Simulation summary

* SrCuO6I in P312: HSE largest spin moment on one atom 1.096 μB
* Zn4CsP2As in P4/mmm, neutral phosphorus vacancy (V_P), supercell size: 32 atoms: r²SCAN+D3(BJ) largest spin moment on one atom 0.070 μB
* sodium chromium fluoride (NaCrF6) in Fm-3m, (001)-oriented surface, 4.1-Å-thick slab: r²SCAN largest spin moment on one atom 0.883 μB
* magnesium cobalt oxide (MgCoO3) in R-3, (10-11)-oriented surface, 8.1-Å-thick slab: WC largest spin moment on one atom 1.986 μB
* cobalt tin selenide (Co3Sn2Se2) in R-3m: optB88-vdW (remark: doubtful: the smearing may have much effect on the result) largest spin moment on one atom 0.288 μB
* Mg3V2O8 in Cmce, Cr substituting for Mg (site 1 of 2), 1 in 6: DD-RSH-CAM (remark: doubtful: differences from other cells or methods may come from unequal k-meshes, smearings or other settings) largest spin moment on one atom 2.793 μB
* KNp2Se6 in Immm: HSE largest spin moment on one atom 2.992 μB
* AuCoO2 in R-3m, (11-20) surface, 12.9 Å film: r²SCAN+rVV10 largest spin moment on one atom 2.627 μB
* Mg4VO5 in I4/m, (001) surface, 4.2 Å film: PBEsol+SOC (remark: not the ground state) largest spin moment on one atom 2.518 μB, largest orbital moment on one atom, in size 0.031 μB
* indium gallium aluminum phosphide (InGa3Al3P7) in R3m, neutral gallium vacancy (V_Ga) (site 2 of 3), supercell size: 42 atoms: r²SCAN+rVV10 largest spin moment on one atom 0.386 μB
* NiAgCu5 in R3m, (11-20) surface, 3.9 Å film: GGA-PBEsol largest spin moment on one atom 0.632 μB
* lithium molybdenum oxide (Li4MoO5) in P-1, phosphorus substituting for oxygen (P_O) (site 2 of 5), on 1 of 20 sublattice sites: DD-PBE0 (remark: doubtful: differences from other cells or methods may come from unequal k-meshes, smearings or other settings) largest spin moment on one atom 0.491 μB
* VHfSe3Te in Pm: HSE06+D3(BJ) largest spin moment on one atom 1.785 μB
* scandium indium chromium fluoride (ScInCrF6) in C2, (100)-oriented surface, 11.6-Å-thick slab: PBEsol+U largest spin moment on one atom 3.793 μB
* La5Ru3Al2 intermetallic in I213, manganese substituting for ruthenium (Mn_Ru), on 1 of 12 sublattice sites: PBE0 largest spin moment on one atom 4.113 μB
* barium gadolinium gold selenide (BaGdAuSe3) in Cmcm: optPBE-vdW largest spin moment on one atom 6.723 μB
* MnK2I5Cl in I4mm: HSE largest spin moment on one atom 3.833 μB
* Ni2AgAsO6 in R3: r²SCAN+rVV10 largest spin moment on one atom 1.618 μB
* BaFeO6I in P312, (11-20) surface, 5.2 Å film: r²SCAN (remark: not the ground state) largest spin moment on one atom 2.081 μB
* CaH2F4 in Fddd, neutral fluorine vacancy (V_F), supercell size: 28 atoms: r²SCAN (remark: doubtful: two programs disagree under PBEsol) largest spin moment on one atom 0.322 μB
* ε-FeSi in P213, (001) surface, 8.8 Å film: GGA-PBEsol largest spin moment on one atom 1.551 μB
* VIn15Se16 in P3m1: r²SCAN+D3(BJ)-ATM largest spin moment on one atom 1.969 μB
* manganese nitride (Mn3N2) in I4/mmm, selenium substituting for nitrogen (Se_N), on 1 of 16 sublattice sites: HSE (remark: doubtful: the result may have an error that comes from the set-up or the analysis) largest spin moment on one atom 3.673 μB
* BaMgBiF in P4/nmm, Ag substituting for Mg, 1 in 8: r²SCAN+rVV10 largest spin moment on one atom 0.112 μB